At the r2SCAN-L level, AlIrO₄ (Pmmm) (Pmmm ordered phase, 50% dissimilar pairs) (remark: doubtful: it includes the strain energy of another functional's geometry) shows an energy relative to the I41md order of 62.06 meV/atom. According to rigid-ion Morse (force field), SnZrO₄ (Pmm2) has an energy relative to the I41md order of -0.635 meV/atom. At the SOGGA11 level, VGeO₄ (Pmmn) (remark: doubtful: it includes the strain energy of another functional's geometry) shows an energy relative to the I41md order of 1.694 meV/atom. At the CHGNet 0.3.0 (machine-learned potential) level, MoGeO4 (P-421m) shows an energy relative to the I41md order of -1.749 meV/atom. According to DFT (r2SCAN), GeSnC (P2/c) has an energy relative to the I41md order of -112.0 meV/atom.